With r2SCAN + T-matrix, we obtain for interstitial F in 3C-SiC in F-43m (charge +1) (remark: not checked against measurements; the defect's scattering is probably a little low; a weak resonance can come from the cell's size; rough, as an atom is too loosely held to be harmonic) a resonant phonon-scattering frequency of 2.5 THz.